Calculated properties

surface reaction CH₃CC_ads → CH₂CC_ads + H_ads on single-crystal Co(0001); RPBE//rev-vdW-DF2; activation energy from the adsorbed reactant: 0.93 eV
Zn₁₁Sr (space group I4₁/amd), cell and coordinates from the r²SCAN meta-GGA; PBEsol + Boltzmann transport with a constant relaxation time (remark: the same calculation in r2SCAN missed its lab check on Hall coefficients for a constant mean free path; the mean Hall coefficient's sign depends on the scattering that is assumed); ordinary Hall coefficient R0 at 295 K in a weak field parallel to a (negative for electron-like carriers): -1.10 ×10⁻¹⁰ m³/C; ordinary weak-field Hall coefficient at 295 K with the field along the c axis (negative for electron-like carriers): -1.49 ×10⁻¹⁰ m³/C; ordinary RH at 295 K (low-field limit, directional average, negative if electron-like): -1.23 ×10⁻¹⁰ m³/C
the gas-phase dissociative ionization e⁻ + ScH(vinyl)2 → ScH(vinyl) + C2H3⁺ + 2 e⁻; ωB97M-V//ωB97X-D3(BJ) (remark: not checked against measurements); 0 K thermochemical threshold energy: 12.02 eV
m-HfO₂, Te_O, at the O site with 3 Hf neighbors (average distance 2.08 Å), spin moment 0 μB in the +2 charge state and 1 μB in the +1 charge state; DFT-r2SCAN (remark: it has rearranged away from the named sites; one charge is never the lowest (negative U); this method missed its lab check); (+2/+1) charge transition level above the VBM: 2.27 eV; (+2/+1) charge transition level below the CBM: 2.32 eV
α-cristobalite SiO₂(101) with 4.9 Q³ silanols/nm², C atom (in a molecule with no bond to the surface; bonded to 3 H and C) of intact adsorbed EtCOOH, at a coverage of 0.61/nm²; r²SCAN+rVV10; d(C–H): 1.09 angstrom; bond distance R(C–C): 1.52 angstrom; height h above the top non-H atom of the adsorbate-free slab: 1.5 angstrom
amorphous In-Ga-Zn-O (In:Ga:Zn = 3:1:2), O atom (bonded to 1 In, 1 Ga and 1 Zn; 2.84 Å from the defect) at an O vacancy (charge +2; the missing O was bonded to 1 In and 3 Zn; nearest metals Zn at 2.2 Å, In at 2.3 Å, Zn at 2.5 Å, Zn at 2.5 Å and Zn at 3.4 Å); DFT-r2SCAN (remark: such values missed their lab check; a learned potential made the glass); ¹⁷O quadrupolar coupling constant C_Q: 4.75 MHz; asymmetry parameter η of the electric field gradient tensor: 0.39
Hf₂Si₂O₅N₂ in non-crystalline form, reaction Hf-N + H2O → Hf-OH + H-N of one molecule with one Hf-N bond, local geometry of one 2.01 Å bond selected for an energetically low transition state: target Hf linked to 3 O and 2 N, outgoing N to 4 Hf with back bonds at 96°, 103° and 151° to the reacting bond; r²SCAN+rVV10 (remark: this method missed its lab check on reaction energies; a learned potential made the glass; other bonds change too; the search is unsure in glasses with a metal; the attacked bond doesn't fully break); ΔrG at 25 °C and gas partial pressures of 1 bar each: -1.09 eV; ΔrG at 400 °C and gas partial pressures of 1 bar each: -0.43 eV; ΔrG at 900 °C and gas partial pressures of 1 bar each: 0.41 eV
bare α-Al2O3(0001), Cl atom (in Cl5Si2; bonded to Si, and to Al of the surface; Cl-Si 2.20 Å, Cl-surface Al 2.51 Å; one of 2 alike) of reacted Si2Cl6 (split into Cl5Si2 (on Al and O) and Cl (on Al)), coverage 0.73 per nm²; r²SCAN+rVV10 (remark: other products may be lower); height h above the top non-H atom of the adsorbate-free slab: 2.5 angstrom
(111) surface of cubic bixbyite In₂O₃, initially clean, following adsorption of 6.8 HCl nm⁻², removal of one surface atom as H2O(g), surface area of 1.78 nm² per cell; RPBE//r²SCAN+rVV10 (remark: not checked against measurements; a rebuilt layer, which a real surface needn't reach; an upper bound); lowest-energy removal cost among the sites examined, any ligands taken off the surface: 0.09 eV
amorphous InGaZnO4 of low density (4.75 g/cm³), Ga atom (bonded to 4 O; 3.84 Å from the defect) at an O vacancy holding one H (charge -1; as H on metal; the missing O was bonded to 3 In; nearest metals In at 2.0 Å, In at 2.2 Å, In at 2.3 Å, Ga at 3.2 Å and Zn at 3.6 Å); HSE06 on r²SCAN geometries (remark: such values missed their lab check; a learned potential made the glass; it may ionize in a larger cell; metals trap two of the electrons, and in HSE06 such forms are almost never as stable as charge +1); NQCC C_Q for Ga-71: -23.8 MHz
gas-phase reaction Si(iBu)Cl3 → SiHCl3 + Me2C=CH2; ωB97M(2)//PBE0-D3(BJ) (remark: not checked against measurements); one-step activation enthalpy at 298 K: 293.3 kJ mol⁻¹
amorphous In-Zn oxide (In:Zn = 1:3), H atom (neighbours Zn at 1.65 Å (which has 3 O); nearest O at 2.73 and 2.78 Å) at an O vacancy holding one H (charge 0; as H on metal; the missing O was bonded to 2 In and 2 Zn; nearest metals Zn at 2.0 Å, In at 2.1 Å, In at 2.4 Å, Zn at 3.0 Å and Zn at 3.1 Å); DFT-r2SCAN (remark: not checked against measurements; a learned potential made the glass; this form is never the stable one in HSE06); A_iso(¹H): 111 MHz; smallest-magnitude principal value of the ¹H hyperfine tensor: 108 MHz; A_mid(¹H) (hyperfine principal value of intermediate magnitude): 108 MHz; largest-magnitude principal value of the ¹H hyperfine tensor: 117 MHz